Simulation summary

We ran one-shot HSE06 on r2SCAN+rVV10 orbitals and geometries on free-standing TiO2 in the rutile structure (P42/mnm, (110) slab, thickness = 6 cation layers) (pristine surface, (2×1) cell) (remark: this method missed its lab check; the k-mesh can miss a band edge) and found that its ionisation energy (from the bulk band edge, mean of both faces) is 8.14 eV. When an antipolar Pbca HfO2 (100) slab in vacuum (6 cation layers) ((a, b, c) = (10.0, 5.2, 5.0) Å for indexing, bare slab in a (2 × 1) simulation cell) is calculated with one-shot HSE06 on r2SCAN+rVV10 orbitals and geometries (remark: this method missed its lab check; the k-mesh can miss a band edge), the ionisation energy (from the bulk band edge, mean of both faces) is 9.44 eV. We ran r2SCAN+rVV10 on an m-Hf0.5Zr0.5O2 (110) slab in vacuum (P21/c, 4 cation layers) (Hf/Zr/Hf/Zr plane sequence, bare faces) (remark: the same calculation in HSE06 missed its lab check; the k-mesh can miss a band edge) and found that its ionisation energy (from the bulk band edge, mean of both faces) is 6.20 eV. We ran one-shot HSE06 on r2SCAN+rVV10 orbitals and geometries on a free-standing ZrO2 slab (parent phase: non-polar orthorhombic Pbcn, orientation: (100), cation layers: 6) (indexing cell 5.0 × 5.6 × 5.2 Å, biaxial strain: +1.5%, adsorbates: none) (remark: not checked against measurements; the Pbcn crystal isn't quite a minimum; the k-mesh can miss a band edge) and found that its ionisation energy (mean of both faces) is 8.33 eV, its electron affinity (mean of both faces) is 2.59 eV and its calculated band gap (counting any surface states) is 5.74 eV. We ran one-shot HSE06 on r2SCAN+rVV10 orbitals and geometries on a substrate-free HfO2 film with a thickness of 6 cation layers, cut parallel to the (001) plane of the polar Pca21 crystal (c polar, 52 Å² 1×2 cell, 2 × (OH⁻ on the P+ surface, H⁺ on the P− surface), 1 Ca replacing Hf in the outermost cation layer at P−, 1 oxygen vacancy per cell) (remark: not checked against measurements; sensitive to the arrangement of H; the k-mesh can miss a band edge) and found that its ionisation energy (polarization's positive face) is 7.54 eV, its ionisation energy (polarization's negative face) is 6.41 eV, its electron affinity (polarization's positive face) is 2.28 eV, its electron affinity (polarization's negative face) is 1.16 eV and its calculated band gap (counting any surface states) is 5.25 eV. We ran one-shot HSE06 on r2SCAN+rVV10 orbitals and geometries on a free-standing (0001) film of 6 cation layers cut from layered hexagonal (P63/mmc) ZnO (indices based on a 3.4 × 3.4 × 4.4 Å unit cell, bare surfaces) (remark: not checked against measurements; the k-mesh can miss a band edge) and found that its ionisation energy (mean of both faces) is 6.81 eV, its electron affinity (mean of both faces) is 3.83 eV and its calculated band gap (counting any surface states) is 2.99 eV. We ran one-shot HSE06 on r2SCAN+rVV10 orbitals and geometries on a free-standing (0001) film of 5 cation layers cut from layered hexagonal (P63/mmc) AlN (indices based on a 3.3 × 3.3 × 4.1 Å unit cell, bare surfaces) (remark: not checked against measurements; the k-mesh can miss a band edge) and found that its ionisation energy (mean of both faces) is 6.30 eV, its electron affinity (mean of both faces) is 1.54 eV and its calculated band gap (counting any surface states) is 4.77 eV.